WC predicts that Ga replacing Zn (site 4 of 5) in trigonal ordered Mg0.125Hg0.25Zn0.625S in P3m1, No. 156 (sublattice concentration 1/15) has a theoretical max. energy gap near EF of 0.493 eV and a theoretical gap between the highest occupied and lowest unoccupied levels of 0.000 eV.
HSE06 predicts that monoclinic Ru9Sc18Mg25Ca2 in Pm, No. 6 (far configuration) (remark: doubtful: it includes the strain energy of another functional's geometry) has a pair binding energy (negative = bound) of 0.176 eV.
PET-OMAD-S (machine-learned potential) gives a neutral Zn vacancy in tetragonal AlZnCuNi in P4mm, No. 99 (supercell size: 32 atoms, reference: pure elements) an energy of formation of 1.49 eV.
MACE-MPA-0 (machine-learned potential) gives orthorhombic Y3AsP2O12 in C222, No. 21 a ΔEf of -2.78 eV atom⁻¹.